[r2SCAN meta-GGA] hexagonal HoMn₆Sn₆ (P6/mmm), (101̄3) surface plane (remark: perhaps lowered by a distortion): γ_surf = 1.03 J/m^2
[r²SCAN, from the optical spectrum] tetragonal InSn₃ (I4/mmm): Drude plasma frequency = 10.17 eV